Simulation summary

formula	space group	functional	result
Li3VO4·6H2O	R3	r2SCAN + SOC	VB spin splitting 2 meV; conduction-band spin splitting 0.00 meV
K3Bi2InS6	C2/m	r2SCAN + SOC	VB spin splitting 0.00 meV; α (VB spin splitting) 0.00 eV Å; conduction-band spin splitting 0.00 meV; CB spin-splitting coefficient α 0.00 eV Å
Cd2OS	Pnma	r2SCAN + SOC	VB spin splitting 0.00 meV; α (VB spin splitting) 0.00 eV Å; conduction-band spin splitting 0.00 meV; CB spin-splitting coefficient α 0.00 eV Å
C10H16Cl4Se	C2/c	r2SCAN + SOC	VB spin splitting 0.00 meV; α (VB spin splitting) 0.00 eV Å; conduction-band spin splitting 0.00 meV; CB spin-splitting coefficient α 0.00 eV Å